WC predicts that CuHfNbTa [No. 216] (on the lattice of HfTaNbIr) has a mean density of states in a window of roughly ±0.2 eV centred on EF of 0.825 states/eV per atom and a mean Fermi speed of 3.602 10⁵ m/s. DFT (LDA) gives Cu₃Mg₂S₄Te [No. 160] a mean density of states in a window of roughly ±0.2 eV centred on EF of 0.600 states/eV per atom. DFT-PBEsol gives AlPt [No. 221] (on the lattice of PtCu) a mean density of states in a window of roughly ±0.2 eV centred on EF of 0.316 states/eV per atom and a mean Fermi speed of 10.33 10⁵ m/s. DFT-HSE06 gives Ti2MoAl [P42/mmc] a mean density of states in a window of roughly ±0.2 eV centred on EF of 1.034 states/eV per atom. DFT-PBEsol gives NbW [No. 35] a mean density of states in a window of roughly ±0.2 eV centred on EF of 0.658 states/eV per atom, a Drude plasma energy ħω_p averaged over directions of 7.130 eV and a ρ × λ (directional average) of 7.565 10⁻¹⁶ Ω m². MS-PBEl predicts that ReTa₂V₃ [No. 166] has a mean density of states in a window of roughly ±0.2 eV centred on EF of 0.442 states/eV per atom. rev-vdW-DF2+SOC gives Au₂ScTi [No. 123] a mean density of states in a window of roughly ±0.2 eV centred on EF of 1.048 states/eV per atom, a largest on-site spin moment of 0.820 μ_B and a largest magnitude of the atomic orbital moment μL of 0.052 μ_B. DFT (LDA) gives PtRu [No. 123] a mean density of states in a window of roughly ±0.2 eV centred on EF of 1.294 states/eV per atom and a mean Fermi speed of 4.996 10⁵ m/s. optB86b-vdW gives Al₅CoTa [No. 123] a mean density of states in a window of roughly ±0.2 eV centred on EF of 0.490 states/eV per atom. DFT-HSE06 predicts that MoNbW₂ [No. 216] (remark: doubtful) has a mean density of states in a window of roughly ±0.2 eV centred on EF of 0.319 states/eV per atom. DFT-HSE06 predicts that tungsten diarsenide (WAs₂) [No. 12] (+1% biaxial strain in the (001) plane) has a mean density of states in a window of roughly ±0.2 eV centred on EF of 0.242 states/eV per atom, a strain energy per atom of 3.380 meV per atom and an average of the two in-plane principal stresses (tension taken as positive) of 3.135 GPa. DFT-HSE06 predicts that Li5Ni [P-62m] has a mean density of states in a window of roughly ±0.2 eV centred on EF of 0.308 states/eV per atom.